Calculated properties

## Σ9 (221) symmetric tilt grain boundary about the [1-10] axis in CsCl-type RuAl with P in place of Ru, solute coverage 1.25 atoms/nm²
RPBE results
remark: not checked against measurements
segregation energy relative to the equivalent site in bulk RuAl (negative if bound), most stable site: -1.73 eV